First-principles data

We ran r²SCAN on A-site-ordered perovskite strontium copper titanate and found that its shear modulus is 124 GPa, its Young's modulus (Y) is 314 GPa, its Poisson's ratio (μ) is 0.27, its mass density is 5.37 g cm⁻³, its hydrostatic bulk modulus is 225 GPa and its elastic anisotropy (universal index) is 0.08.
When tetragonal AgCa2Ga3Pt4 (No. 115) is calculated with r²SCAN, the shear modulus is 29.5 GPa, the Young's modulus (Y) is 81.5 GPa, the Poisson's ratio (μ) is 0.38, the mass density is 10.4 g cm⁻³, the hydrostatic bulk modulus is 115 GPa and the elastic anisotropy (universal index) is 0.49.